KMgBe3F9 (potassium magnesium beryllium fluoride) (space group R3) was studied in r²SCAN, where its largest longitudinal piezoelectric stress coefficient equals 0.10 C/m², its largest longitudinal piezoelectric strain coefficient equals 2.1 pC/N, its largest longitudinal piezoelectric voltage coefficient equals 58.3 mV m/N, its largest piezoelectric shear coefficient equals 3.6 pC/N, its hydrostatic piezoelectric coefficient equals 0.7 pC/N and its largest coupling of a longitudinal thickness vibration equals 0.5 %.